First-principles data

Q: What does r2SCAN+rVV10 give for a C atom (in C9H24HfN3; bonded to 3 H and C; one of 3 alike) of the adsorbed product of the step O-H* + Hf(NEtMe)4 → O-Hf(NEtMe)3* + HNEtMe on Ge(100)-(2×1) slab with one OH at the same end of every dimer in a row and one H at the opposite end (coverage 0.78 × 10¹⁴ cm⁻²) (remark: the product may have lower forms)?
A: The C–H bond length is 1.09 Å, the carbon–carbon bond length is 1.52 Å and the height above the topmost non-hydrogen atom of the adsorbate-free surface is 3.6 Å.

Q: What does r2SCAN+rVV10 give for a C atom (in C3H7AlO; bonded to 3 H and C; one of 2 alike) of the adsorbed product of the step O-H* + O-AlMe(OiPr)* → (O)2Al(OiPr)* + CH4 (earlier: AlMe2(OiPr) monomer binds at O-H and loses Me as CH4) on a-SiO₂ with OH coverage of 4.1 nm⁻² (coverage 0.69 × 10¹⁴ cm⁻²) (remark: one small patch, and a learned potential made the glass; the surface is metastable, as it has a lower form; the product may have lower forms)?
A: The C–H bond length is 1.09 Å, the carbon–carbon bond length is 1.52 Å and the height above the topmost non-hydrogen atom of the adsorbate-free surface is 3.5 Å.

Task: estimate the r2SCAN+rVV10 result for a C atom (bonded to 2 H, O and C) of intact adsorbed EtOH on bare Si(100) in the p(2×2) buckled-dimer reconstruction (coverage 0.85 × 10¹⁴ cm⁻²).
Answer: C–H bond length 1.09 Å, C–O bond length 1.48 Å, carbon–carbon bond length 1.50 Å and height above the topmost non-hydrogen atom of the adsorbate-free surface 1.5 Å

Task: estimate the r2SCAN+rVV10 result for a C atom (bonded to 2 H and 2 C) of intact adsorbed EtCOOH on O-covered Mo(110) (0.50 ML, threefold sites, 2×1) (coverage 0.89 × 10¹⁴ cm⁻²).
Answer: C–H bond length 1.09 Å, length of the shortest carbon–carbon bond 1.48 Å, d_max(C–C) 1.54 Å and height above the topmost non-hydrogen atom of the adsorbate-free surface 2.8 Å